First-principles data

rev-vdW-DF2 gives Mo self-diffusion along the metastable form of the coincidence interface of Mo(110) with two sheets of graphene (16:22 interface supercell, layers twisted by 6.2°, graphene lattice strained -0.1% and -2.6%) (remark: the same calculation in r2SCAN missed its lab check; an idealized interface; the clean interface may be only metastable) a vacancy formation energy of Mo of 0.65 eV and an energy required to form a Mo self-interstitial of 2.96 eV.
ωB97X-D3(BJ) predicts that the reactant complex of the gas-phase ligand exchange SiH(N(CH3)2)3 + Al(CH3)3 → Si(CH3)(N(CH3)2)3 + AlH(CH3)2 (2S+1 = 1) has a ΔS with respect to the free reactants at 298 K and 1 bar of -213.2 J/(mol K), a length of the additional N-Al bond between the two reactants of 2.10 angstrom, a N-Al Mayer bond order (extra bond between the reactants) of 0.41 and a net Hirshfeld charge on the first reactant moiety of 0.32 e.
HSE06 predicts that an oxygen–zinc divacancy (VO–VZn) in ZnO (minimum-energy configuration at every charge state) (remark: not checked against measurements) has a ΔE_form at ε_vol = -1.5% (hydrostatic), q = +1, EF at VBM of 143 meV, a ΔE_form at ε_vol = +1.5% (hydrostatic), q = +1, EF at VBM of -164 meV, a strain-induced shift in formation energy under -2% in-plane biaxial strain on (001), q = +1, EF = E_VBM of 193 meV, a strain-induced shift in formation energy under +2% in-plane biaxial strain on (001), q = +1, EF = E_VBM of -325 meV, a change in defect formation energy at -1% strain under uniaxial stress along [100] for charge state +1, most favorable orientation, Fermi level at the VBM of 40 meV and a change in defect formation energy at +1% strain under uniaxial stress along [100] for charge state +1, most favorable orientation, Fermi level at the VBM of -33 meV.
r2SCAN+rVV10 gives the band of the symmetric W-F stretch of F bonded to W (mixed with the bend of OH bonded to two Hf; one mode per cell) at the reacting site after the step O-H* + WF6 → O-WF5* + HF on hydroxylated m-HfO₂(1̄11) with 2.3 terminal and 2.3 bridging OH groups per nm² (1.3 nm² per periodic cell) (remark: not checked against measurements; the product may have lower forms) an infrared band strength per cell for out-of-plane polarisation of 23 km/mol.
RPBE//rev-vdW-DF2 gives SiH₃F* → SiH₂F* + H* on Ir(111) (remark: it probably has a faster way to split; no saddle, as the path falls straight to the products; a reactant or product has no intact minimum; further bonds break past the saddle) an E_max(proposed path) − E(gas-phase reactant) of -1.82 eV.
DD-RSH-CAM gives Mo replacing Sn (MoSn) in α-SnO (remark: a charge may not be stable; this method missed its lab check) a highest stable defect charge state of 1 e and a lower end of the stable charge-state range of 0.00 e.
r²SCAN predicts that the 24 In atoms in amorphous InGaZnO4 (cooled at 3 K/ps) (defect-free, quenched sample 1) (remark: not checked against measurements; a learned potential made the glass) has an initial-state ΔBE(In 1s), avg. of the 11 atoms bonded to 5 O vs. avg. of all In of 0.09 eV and an initial-state ΔBE(In 1s), avg. of the 12 atoms bonded to 6 O vs. avg. of all In of -0.14 eV.
RPBE ΔSCF on r2SCAN+rVV10 geometries gives a C atom (bonded to H, O and C) of intact adsorbed MeCHO on Ru(0001)-(2×2) with 0.25 ML of O in hcp sites (adsorbed at a surface density of 0.99 × 10¹⁴ per cm²) a C 1s binding energy (referenced to the Fermi level, calibrated to one measured line) of 285.40 eV.
r2SCAN + T-matrix and Boltzmann transport gives Fe replacing Si (FeSi) in β-Si₃N₄ (1 × 10^20 defects per cm^3, each with charge -2 and 4 unpaired electrons, no scattering by free carriers, mean over crystal directions) (remark: this method missed its lab check on dopants that give free carriers; the defect's scattering is probably a little low; leaves out scattering by the defect's spin or reorientation; may not be converged in the phonon mesh; this method makes the pure crystal's conductivity far too high) a κL at 200 K of 91.9 W/mK, a κL at 400 K of 54.0 W/mK and a κL at 600 K of 40.3 W/mK.
ωB97M-V/C-PCM//B3LYP-D4 predicts that the splitting of Si(OH)F₂-OSi(OH)₃ (model cluster for SiO₂) at its Si–O bond by the HF₂⁻ anion together with the NH₄⁺ cation in aqueous medium (1 M pre-complexed etchant, +3 explicit H2O, associative route) (remark: this method missed its lab check) has a ΔG‡ at 25 °C (maximum rise in G from the reactants or any prior minimum) of 33.9 kJ/mol and a log10 of the per-bond transition state theory rate in s⁻¹ at 25 °C with 1 M preformed etchant complex of 6.9.
optB88-vdW//PBE0-D3(BJ) gives the gas-phase reaction Al(CH3)Br2 → AlBr + CH3Br (remark: not checked against measurements) a reaction enthalpy at 298 K of 259.0 kJ/mol.
scalar-relativistic MP2 predicts that the isolated neutral Ge–Zr diatomic system (collision: head-on, energy: CM frame, electronic state: lowest found) (remark: not checked against measurements) has a minimum approach distance at an energy of 3000 eV of 0.4355 angstrom.
ωB97X-D3(BJ) gives gaseous Nb(NtBu)Cl3⁻ (doublet, anion of: (tert-butylimido)trichloroniobium) a stockholder (Hirshfeld) charge on Nb of 0.54 e, a Hirshfeld (stockholder) charge of the t-BuN moiety of -0.40 e, a minimum Hirshfeld charge on a single Cl atom of -0.39 e, a max. Hirshfeld charge on one Cl atom of -0.36 e, an integrated spin density on the Nb atom (Hirshfeld partitioning) of 0.84 and a tert-butylimido Hirshfeld spin population of -0.02.
scalar-relativistic r2SCAN gives an isolated pair of neutral K and Ni atoms (lowest electronic state found, positive if the Ni end is positive) an electric dipole moment at an internuclear distance of 1.1 Å of -2.52 D, an electric dipole moment at an internuclear distance of 1.2 Å of -3.17 D, an electric dipole moment at an internuclear distance of 1.3 Å of -3.77 D, an electric dipole moment at an internuclear distance of 1.4 Å of -4.28 D, an electric dipole moment at an internuclear distance of 1.5 Å of -4.70 D and an electric dipole moment at an internuclear distance of 1.6 Å of -5.04 D.
a mean-field microkinetic model on RPBE//rev-vdW-DF2 (worse than guessing on published processes) gives thermal ALD of Cu on Cu(111) from Cu(dmap)2, then H2O (doses: 10 Pa for 2 s then 100 Pa for 10 s, with 5 s purges, dmap: 1-dimethylamino-2-propoxide) (remark: this model missed its lab check; the precursor already loosens a ligand as it lands; the model has no sink for the precursor's carbon, so any that stays limits growth; no growth of Cu; that may be false, as this functional puts deposition too far uphill) a net Cu GPC at 100 °C of 0.00 atoms/nm², a net Cu GPC at 200 °C of 0.00 atoms/nm², a net Cu GPC at 300 °C of 0.00 atoms/nm² and a net Cu GPC at 400 °C of 0.00 atoms/nm².
r2SCAN+rVV10 gives polar orthorhombic (Pca21) ZrO₂ with Ce on 6.25% of the cation sites ((111) thin film, +2% epitaxial strain, one Zr₃₀Ce₂O₆₄ SQS supercell, lowest unconstrained path found for ferroelectric switching of 32 f.u.) a transition-state cell volume normalised by the number of cation sites of 34.92 Å3 and a computed electronic band gap (at the transition state) of 2.54 eV.
scalar-relativistic MP2 predicts that an isolated pair of neutral Y and Ru atoms (lowest electronic state found, relative to the separate atoms) (remark: not checked against measurements; less sure, as one determinant describes the pair poorly; far from CCSD(T), as second order isn't enough) has an interatomic potential at 1.6 Å of 1.165 eV, an interatomic potential at 1.8 Å of -4.743 eV and an interatomic potential at 2 Å of -6.163 eV.
HSE06 predicts that Ag replacing Al (AgAl) in AlN (minimum-energy configuration at every charge state) (remark: not checked against measurements) has a CTL (0/-1) referenced to the valence band edge, cell volume changed hydrostatically by -1.5% of 1.738 eV, a CTL (0/-1) referenced to the valence band edge, cell volume changed hydrostatically by +1.5% of 1.703 eV, a defect level E(0/-1) − Ev, (001) biaxial strain of +2% of 1.445 eV, a thermodynamic transition level (0/-1) relative to the valence band maximum, uniaxial stress along [100] giving -1% strain, energetically preferred orientation of 1.809 eV and a thermodynamic transition level (0/-1) relative to the valence band maximum, uniaxial stress along [100] giving +1% strain, energetically preferred orientation of 1.711 eV.
PBEsol gives the band of the O-H stretch of weakly hydrogen-bonded OH bonded to two Al (3 modes per cell) at the reacting site after the step O-H* + MoCl5 → O-MoCl4* + HCl on hydroxylated α-Al₂O₃(0001) with a bridging OH density of 15.3 nm⁻² (1.4 nm² per periodic cell) (remark: such values missed their lab check in r2SCAN+rVV10; the product may have lower forms) an intensity-weighted band center in the harmonic approximation of 3572 cm-1.
optB88-vdW//r2SCAN+rVV10 gives the reaction Mo(CO)6 → Mo(CO)5* + CO* at a full inhibitor layer of butyltrihydroxysilane (bound by Si(nBu)(OH)3 → SiC4H11O3* + ½ H2; 5.4 per nm²) on bare W(110) (1.48 nm² cell) (remark: not checked against measurements; a structure isn't fully relaxed; from a constrained structure, not a true saddle; the inhibitors move aside, over an unknown barrier) an apparent barrier (transition state vs. separated reactants) of 8.09 eV, an activation barrier from the adsorbed state of 8.65 eV and a transition-state energy difference between the inhibited and uninhibited surfaces (inhibited − uninhibited, each at its best site) of 12.59 eV.
harmonic transition-state theory on rev-vdW-DF2 predicts that the reaction AlCpCl* → Al(Cp)* + Cl* on Al-terminated θ-CuAl2(001) (remark: this method missed its lab check on barriers) has a log10(k1/s⁻¹), forward step, T = 200 °C of 5.9, a log10(k1/s⁻¹), forward step, T = 300 °C of 6.7, a log10(k1/s⁻¹), forward step, T = 400 °C of 7.3 and a common logarithm of the rate constant of the back reaction in s⁻¹ per site, at 300 °C and unit coverages of 7.7.
scalar-relativistic ωB97M-V predicts that an isolated pair of neutral Ga and Sr atoms (lowest electronic state found, relative to the separate atoms) (remark: not checked against measurements) has an interatomic potential at 1.2 Å of 63.37 eV, an interatomic potential at 1.3 Å of 43.44 eV, an interatomic potential at 1.4 Å of 30.15 eV, an interatomic potential at 1.5 Å of 21.22 eV, an interatomic potential at 1.6 Å of 15.17 eV and an interatomic potential at 1.8 Å of 8.099 eV.
r2SCAN-D4//PBE0-D3(BJ) gives the gas-phase reaction TeMeCl → TeMe + Cl (remark: spin-orbit coupling is treated only roughly) a reaction enthalpy for bond cleavage at 298 K of 258.9 kJ/mol.
HISS gives one H atom captured in an O vacancy in a-InGaZnO_x (In:Ga:Zn = 1:1:4) (remark: a learned potential made the glass; not checked against measurements; in r2SCAN it would probably ionise first at some sites) a standard deviation among sites of the lowest single-hop barrier for hydrogen hopping from a metal to a hydroxyl, charge state +1 of 0.23 eV and a standard deviation over sites of the lowest single-hop migration barrier for H moving between metal atoms, charge state +1 of 0.72 eV.
ωB97M-V/SMD//B3LYP-D4 with no outer waters predicts that the aqueous conversion of [CaF(H2O)7]⁺ (dodecahedral, singlet) to [CaF(H2O)5]⁺ (octahedral, singlet) (balanced with H2O(l)) (remark: not checked against measurements) has a standard ΔG at 25 °C of -3.5 kJ/mol.
harmonic transition-state theory on RPBE//rev-vdW-DF2 predicts that the dissociation of adsorbed CHCHCHCC into adsorbed CHCHCH and C2 on Si-terminated hexagonal MoSi₂(101̄1) has a log10(k1/s⁻¹), forward step, T = 200 °C of -10.9, a log10(k1/s⁻¹), forward step, T = 300 °C of -6.7, a log10(k1/s⁻¹), forward step, T = 400 °C of -3.7 and a common logarithm of the rate constant of the back reaction in s⁻¹ per site, at 300 °C and unit coverages of -0.5.
LAK on r2SCAN geometries predicts that an O atom (bonded to 2 In and 1 Zn; 3.79 Å from the defect) at interstitial H (charge -1; as a hydroxyl; nearest metals Zn at 2.4 Å, Zn at 2.5 Å, In at 2.5 Å, Zn at 2.5 Å and In at 2.9 Å) in In-Ga-Zn oxide (amorphous, 5:1:6 metal atomic ratio) (remark: such values missed their lab check; a learned potential made the glass; metals trap two of the electrons, and in HSE06 such forms are almost never as stable as charge +1; includes a lasting rearrangement of the glass) has an electric quadrupole coupling constant C_Q of the O-17 nucleus of 4.06 MHz.
scalar-relativistic CCSD(T) predicts that the isolated neutral C–Nb diatomic system (lowest electronic state found, relative to the separated-atom limit) (remark: not checked against measurements) has an interatomic potential at 1.5 Å of -4.217 eV.
RPBE//rev-vdW-DF2 predicts that the reaction Ti(CH3CH(CH3)O)* + H* → Ti* + CH3CH(CH3)OH* on N/Ti-terminated TiN(100) (remark: this method puts whole depositions too far uphill) has a ΔE_rxn (species adsorbed separately) of 1.41 eV.
r²SCAN predicts that a Ga atom (neighbours O at 1.86, 1.87, 1.96 and 2.08 Å; H at 1.70 Å; nearest metal In at 3.08 Å; 1.7 Å from the defect) at an O vacancy holding two H (charge +1; as two H on metals; the missing O was bonded to 1 In, 1 Ga and 1 Zn; nearest metals Zn at 1.7 Å, Ga at 2.0 Å, In at 2.3 Å, Ga at 2.8 Å and Zn at 3.6 Å) in In-Ga-Zn oxide (amorphous, 2:1:1 metal atomic ratio) (remark: a learned potential made the glass; the structure isn't a minimum in HSE06; this method's Ga and In couplings were 30 to 70% too small in two measured radicals; the isotropic part lacks core polarization; this form is never the stable one in HSE06) has a ⁶⁹Ga isotropic hyperfine coupling constant of 207 MHz, a principal hyperfine parameter Aii(⁶⁹Ga), smallest by absolute value of 182 MHz, a ⁶⁹Ga hyperfine coupling Ayy (intermediate-magnitude principal value) of 186 MHz and a largest-magnitude principal value of the ⁶⁹Ga hyperfine tensor of 251 MHz.
r²SCAN predicts that Al_i in amorphous Ru₅₀Ti₅₀ (inserted into the largest voids, then relaxed, average over sites) (remark: not checked against measurements; a learned potential made the glass; the glass settled further at some sites) has a solution energy relative to bulk Al of -1.13 eV.
harmonic transition-state theory on rev-vdW-DF2 gives CH₂CH_ad → CH₂C_ad + H_ad on IrSi (011) (Si-terminated, axes b < a < c) (remark: this method missed its lab check on barriers) a log10(k1/s⁻¹), forward step, T = 200 °C of 0.3, a log10(k1/s⁻¹), forward step, T = 300 °C of 2.7, a log10(k1/s⁻¹), forward step, T = 400 °C of 4.3 and a common logarithm of the rate constant of the back reaction in s⁻¹ per site, at 300 °C and unit coverages of 5.2.